We ran r²SCAN+U on Mg1 O6 V2 [C2/c] and found that its bulk elastic modulus is 60 GPa.
We ran r²SCAN on LiZnPO4 [Pna21] and found that its bulk elastic modulus is 58 GPa.
We ran r²SCAN+U on ilmenite-type ZnTiO3 [R-3] and found that its bulk elastic modulus is 194 GPa.
We ran r²SCAN on In1 O3 Y1 [P6_3cm] and found that its bulk elastic modulus is 158 GPa.
When Zr5Ge2Te4 [R-3m] is calculated with r²SCAN+D4, the bulk elastic modulus is 55 GPa.
We ran r²SCAN+rVV10 on RbNa2HoBr6 [C2] and found that its bulk elastic modulus is 12 GPa.
When Al2 Hf3 [P4_2/mnm] is calculated with r²SCAN, the bulk elastic modulus is 122 GPa.
When C2 Nb1 V2 [R-3m] is calculated with r²SCAN, the bulk elastic modulus is 243 GPa.